Simulation summary

In2O3 (amorphous), O atom (neighbours In at 2.10 Å (which has 5 O), In at 2.12 Å (5 O), In at 2.30 Å (6 O), In at 2.30 Å (6 O)), sample 4, generated by quenching, no defect introduced, smeared by 1 eV, energy axis anchored to the peak position measured for ZnO by r2SCAN with half a core hole (remark: not checked against measurements; a learned potential made the glass) => O K-edge XAS peak cross-section (1st of 3 peaks) 1.23 Mb, O K-edge XAS intensity at the top of peak 2 of 3 (as a cross section) 0.92 Mb, O K-edge absorption cross section at the 3rd of 3 peaks 0.46 Mb
Ar + Cs system (two neutral atoms in free space), for the lowest-energy unrestricted determinant found by scalar-relativistic r2SCAN => net unpaired electron count at an internuclear distance of 1.3 Å 1, net unpaired electron count at an internuclear distance of 1.4 Å 1, net unpaired electron count at an internuclear distance of 1.5 Å 1, net unpaired electron count at an internuclear distance of 1.6 Å 1, net unpaired electron count at an internuclear distance of 1.8 Å 1, net unpaired electron count at an internuclear distance of 2 Å 1